Computed values

| Formula | Case | Method | Remark | Transition-state energy referenced to the reactants at infinite separation [eV] | Activation energy from the adsorbed state [eV] |
|---|---|---|---|---|---|
| clean W(110) surface | reaction [C4H7O]* + Hf(OtBu)4 → OtBu* + [C4H7O]Hf(OtBu)3* (Hf(OtBu)4 = tetrakis(tert-butoxo)hafnium) at a full inhibitor layer of butanal (bound by butanal → C4H7O* + ½ H2; 4.0 per nm²), less one molecule per cell,, A = 1.48 nm² per cell | optB88-vdW//r2SCAN+rVV10 | not checked against measurements; from a constrained structure, not a true saddle | 1.78 | 3.23 |